First-principles data

1. *CH₃CH₂CHCH₂ → *CH₃CHCHCH₂ + *H over Mo(110): rev-vdW-DF2 (remark: this method missed its lab check) transition-state energy relative to the adsorbed reactant 0.37 eV, saddle-point energy with respect to the gaseous reactant -1.52 eV
2. *CH₂C(O)CHCHCHC → *CH₂C(O)CCHCHC + *H over Rh(211): rev-vdW-DF2 (remark: this method missed its lab check) transition-state energy relative to the adsorbed reactant 0.87 eV
3. *SiCl₂(CH₃)₂ → *SiCl(CH₃)₂ + *Cl over Ru(0001): optB88-vdW//rev-vdW-DF2 (remark: the same calculation in rev-vdW-DF2 missed its lab check) transition-state energy relative to the adsorbed reactant 0.67 eV, saddle-point energy with respect to the gaseous reactant -0.10 eV